Computed values

Formula; Symmetry; Method; Self-trapping energy for holes [eV]; Depth of the in-gap state of the self-trapped hole [eV]
Li7CuAl8O16; R-3m; r2SCAN meta-GGA; 1.11; 2.33
monoclinic Nb2O7Zr; C2/c; r2SCAN meta-GGA; 0.56; 1.71
tetragonal F4Na2O2Te; P4_2/mnm; r2SCAN+rVV10; 1.20; 2.88
LiAsTeO6; P42nm; r2SCAN meta-GGA; 0.21; 1.31
rorisite (calcium chloride fluoride); P4/nmm; r2SCAN meta-GGA; 1.15; 2.86
CsGa4O(OH)3F8; Cm; r2SCAN meta-GGA; 1.52; 3.08
trigonal B7F12Hf2N7Rb4; P3; r2SCAN meta-GGA; 0.11; 2.97
monoclinic F7Ge2NbO; Pc; r2SCAN+rVV10; 1.35; 3.02
triclinic CaGe2O5; P-1; r2SCAN meta-GGA; 0.87; 2.09
orthorhombic Cl5Cs3CuLi; Pnma; r2SCAN+rVV10; 0.64; 1.42
monoclinic F15H12In2MgN3Zn4; C2; r2SCAN meta-GGA; 1.40; 2.98
beta-B2HfO5; -; r2SCAN meta-GGA; 0.72; 1.90